With rev-vdW-DF2, we obtain for the reaction Ir(hfac)(CO)2* → Ir(hfac)(CO)* + CO* on Ir(111) (hfac: hexafluoroacetylacetonate) an Ir-C separation at the saddle point for the dissociating bond of 2.92 Å, an absolute value of the transition-state imaginary frequency, frozen slab of 138 cm-1, a net Bader charge of the adsorbate at the transition state of -0.65 e and a ZPE correction to Ea,fwd of 0.01 eV.